Calculated properties

[r2SCAN] tetragonal CsRaBiTeO6 in P4/nmm, #129: mass density = 8.10 g/cm^3, crystal binding energy relative to isolated atoms = 4.13 eV/atom
[r²SCAN+rVV10] monoclinic La2YMgO5Cl in P21/c, #14: average volume per atom = 15 A^3/atom
[LDA] orthorhombic Zr-Ir-Zn compound ZrIrZn in Cmcm, #63: E_form = -0.6 eV/atom
[TASK] orthorhombic MgZnAlO2(BO3) in Pmc21, #26: calculated TASK band gap indirectness (E_dir − Eg) = 0.16 eV